* gallium nitride (GaN), Os_Ga, charge +3, spin 1, about C3v symmetry, nucleus: Os with 4 N at 1.86 to 1.88 Å, part of the defect and with the most spin: DD-PBE0 on HSE06 geometries (remark: transition-metal guests' couplings missed their lab check; the orbital term is left out, and may be large; the isotropic part lacks core polarization) axial ¹⁸⁹Os hyperfine coupling b (A∥ = a + 2b) 5.46 MHz
* beta-gallium oxide [C2/m], Os_Ga, charge +1, spin 1, on the Ga site with 6 O at a mean 2.00 Å, about Cs symmetry, nucleus: Os with 6 O at 1.96 to 2.06 Å, part of the defect and with the most spin: HSE06 (remark: transition-metal guests' couplings missed their lab check; the orbital term is left out, and may be large; the isotropic part lacks core polarization; in a test radical the isotropic part was over 25% off the all-electron value) axial ¹⁸⁹Os hyperfine coupling b (A∥ = a + 2b) 44.6 MHz
* MgO [Fm-3m], Os on Mg's site, charge +1, spin 1/2, about D4h symmetry, nucleus: Os with 6 O at 2.07 to 2.14 Å, part of the defect and with the most spin: PBEsol on HSE06 geometries (remark: transition-metal guests' couplings missed their lab check; the orbital term is left out, and may be large; the isotropic part lacks core polarization) axial ¹⁸⁹Os hyperfine coupling b (A∥ = a + 2b) -83.8 MHz